With r2SCAN + spin-orbit coupling, we obtain for holes in Ag3TaS4 (P-43m) a Seebeck coefficient at 300 K (doping 1e+18 per cm³) of 542 μV/K, a Seebeck coefficient at 300 K (doping 1e+19 per cm³) of 350 μV/K, a Seebeck coefficient at 300 K (doping 1e+20 per cm³) of 193 μV/K and a Seebeck coefficient at 300 K (doping 1e+21 per cm³) of 76 μV/K.